First-principles data

Na3MgMn2O6 (space group P1)
functional: hybrid DFT (HSE06)
calculated minimum direct energy gap: 2.60 eV

monoclinic Na$_{5}$CmO$_{5}$ (space group C2/m, monoclinic)
functional: hybrid DFT (HSE06)
calculated minimum direct energy gap: 0.60 eV

monoclinic Pb$_{2}$Cu$_{2}$Cl$_{7}$ (space group C2/m, monoclinic)
functional: r²SCAN+rVV10
calculated minimum direct energy gap: 0.36 eV
calculated E$_{gap}$ with SO coupling: 0.23 eV

trigonal BaIr$_{2}$O$_{6}$ (space group P$\bar{3}$1m, trigonal)
functional: hybrid DFT (HSE06)
calculated minimum direct energy gap: 1.38 eV